First-principles data

PW91 gives hexagonal LiMgPt<sub>4</sub> in P-6 ((0001)-plane biaxial strain: +1.2%) a density of states within about 0.2 eV of the Fermi energy of 0.515 states/eV per atom, an E<sub>strain</sub> of 4.192 meV/atom and an avg. in-plane stress (+ = tension) of 3.602 GPa.
DFT-PBEsol predicts that orthorhombic SiO<sub>2</sub> in Fddd ([100] axis strained uniaxially by +0.5%) has a longest O–neighbour distance in the first coordination sphere of 1.628 Å and a strain averaged over the two transverse directions of -0.157 %.
EAM (force field) predicts that cubic Mo in Fm-3m (remark: doubtful: the cell is unstable against strain in DFT) has a Voigt–Reuss–Hill shear modulus of 53.41 GPa, an E<sub>Hill</sub> of 141.4 GPa, an elastic constant C<sub>11</sub> of 174.8 GPa, an elastic constant C<sub>12</sub> of 113.8 GPa, an elastic constant C<sub>44</sub> of 77.71 GPa and a Hill-averaged Poisson ratio of 0.324. When Mo (Im-3m) is measured, the shear modulus is 117 GPa (297 K) and the Poisson's ratio is 0.31 (293 K). When Mo (bcc, Im-3m) is measured, the Young's modulus is 324 GPa.
DFT-PBEsol gives trigonal InYO<sub>3</sub> in P3m1 (remark: doubtful: the cell is unstable against strain in DFT) an elastic constant C<sub>11</sub> of 233.2 GPa, an elastic constant C<sub>12</sub> of 171.5 GPa, an elastic constant C<sub>13</sub> of 108.4 GPa, an elastic constant C<sub>33</sub> of 174.0 GPa and an elastic constant C<sub>44</sub> of 59.17 GPa.
DFT-PBEsol predicts that triclinic SnC<sub>8</sub>Si in P1 (P1-ordered, unlike-pair fraction 80%) has a volume of 8.2 Å³ per atom.
DFT-PBEsol gives monoclinic Zr<sub>2</sub>Cr<sub>2</sub>WRe in C2/m a bulk modulus K of 222 GPa.
revPBE gives an ultrathin sheet of WSSe an average electron effective mass of 0.35 m₀.
DFT-PBE gives trigonal Mg<sub>2</sub>Cd<sub>2</sub>S<sub>3</sub>Se in P3m1 an average electron effective mass of 0.18 m₀.
PET-OMAD-S+D3(BJ) (machine-learned potential) gives 3R-GaSe ((0001)-plane biaxial strain: +1%) an E<sub>strain</sub> of 1.585 meV/atom and an avg. in-plane stress (+ = tension) of 1.110 GPa.
DFT-PBE gives orthorhombic Ni<sub>2</sub>InBi in Pmn2<sub>1</sub> a density of states within about 0.2 eV of the Fermi energy of 0.672 states/eV per atom.
DFT-PBEsol gives monoclinic Au<sub>3</sub>Ag<sub>2</sub>In<sub>2</sub>Bi<sub>3</sub> in C2/m (strained +1.5% in shear between [100] and [010]) (remark: doubtful: the k-mesh, or the interpolation on it, may be too coarse) a density of states within about 0.2 eV of the Fermi energy of 0.426 states/eV per atom.
TPSS predicts that Na2CuO2 in Immm has a magnetic moment of 0.20 Bohr magnetons per atom.
GLLB-SC gives wurtzite AlAs a harmonic mean of the directional hole effective masses of 0.357 m₀.
AM05 predicts that an ultrathin sheet of PdTaNbS<sub>6</sub> (strained +3% along both in-plane axes) has a theoretical VBM–CBM gap of 0.00 eV.
SevenNet-l3i5 (machine-learned potential) gives monoclinic SnGeTe<sub>2</sub> in P2/m (ordered, space group P2/m) a heat of formation of -0.18 eV/atom.
HSE06@PBE gives triclinic SnGeSi<sub>2</sub>O<sub>8</sub> in P1 ([001] axis strained uniaxially by +0.75%) a theoretical VBM–CBM gap of 5.26 eV.